Calculated properties

m-phase HfO2 (P21/c) containing scandium at 3.12% and phosphorus at 3.12% of all cations, σ = 0, single SQS configuration, Hf30ScPO64
functional: r2SCAN+rVV10
mean Bader net atomic charge on scandium: 2.13 e
mean Bader net atomic charge on hafnium: 2.72 e
mean Bader net atomic charge on phosphorus: 3.86 e
mean Bader net atomic charge on oxygen: -1.37 e

antipolar orthorhombic (Pbca) ZrO2 with Sc on 12.5% of the cation sites and compensating vacancies on 3.12% of the O sites, clamped to the polar phase's (111) plane at -2% biaxial strain, in its own lowest orientation, one quasi-random Zr28Sc4O62 cell
functional: r2SCAN+rVV10
mean Bader net atomic charge on scandium: 2.12 e
mean Bader net atomic charge on zirconium: 2.68 e
mean Bader net atomic charge on oxygen: -1.35 e